Calculated properties

formula, case, method, remark, result
gaseous Al(MeCp), -, PBE0-D3(BJ), -, "shortest Al-C distance from centre to ligand 2.328 angstrom; longest Al–C distance, centre to ligand 2.351 angstrom; intrinsic atomic orbital charge of the central Al atom 0.29 e; Bader charge of the central Al atom 0.79 e"
gaseous AlMe2(OEt)⁺, "doublet, cation of: ethoxodimethylaluminium", ωB97X-D3(BJ), -, length of the shortest bond between central Al and ligand C 1.931 angstrom; longest centre–ligand distance r_max(Al–C) 2.201 angstrom; r(Al-O) 1.618 angstrom; C-Al-C bond angle 105 degrees; narrowest C–Al–O angle 110 degrees; maximum C-Al-O angle 145 degrees
gaseous AlCpH2⁻, "doublet, rearranged, anion of: (cyclopentadienyl)dihydridoaluminium", ωB97X-D3(BJ), the ion is at best metastable, shortest d(Al–C) 2.139 angstrom; shortest d(Al–H) 1.616 angstrom
gaseous AlMe2(CH2SiMe3)⁻, "doublet, anion of: dimethyl(trimethylsilylmethyl)aluminium", ωB97X-D3(BJ), the ion is at best metastable, length of the shortest bond between central Al and ligand C 2.015 angstrom; longest centre–ligand distance r_max(Al–C) 2.026 angstrom; minimum bond angle θ(C–Al–C) 110 degrees; largest C–Al–C bond angle 113 degrees
gaseous AlMe2(iPr)⁺, "doublet, cation of: isopropyldimethylaluminium", ωB97X-D3(BJ), -, length of the shortest bond between central Al and ligand C 1.917 angstrom; longest centre–ligand distance r_max(Al–C) 2.215 angstrom; minimum bond angle θ(C–Al–C) 108 degrees; largest C–Al–C bond angle 145 degrees
gaseous AlMe(tBu)⁺, "singlet, cation of: (tert-butyl)(methyl)aluminium", ωB97X-D3(BJ), -, length of the shortest bond between central Al and ligand C 1.909 angstrom; longest centre–ligand distance r_max(Al–C) 1.948 angstrom; C-Al-C bond angle 180 degrees
gaseous Al(allyl), name: (allyl)aluminium, ωB97X-D3(BJ), -, length of the shortest bond between central Al and ligand C 2.235 angstrom; longest centre–ligand distance r_max(Al–C) 2.289 angstrom
gaseous Al(EtCp)Me⁻, "singlet, rearranged, anion of: (ethylcyclopentadienyl)(methyl)aluminium", ωB97X-D3(BJ), -, shortest d(Al–C) 2.062 angstrom